Computed values

## YMg11Pt (C2/m)
DFT (r2SCAN) results
spectral extent of optical hyperbolicity: 0.00 eV
mean ε2 over 800–2500 nm (interband only, no Drude term): 49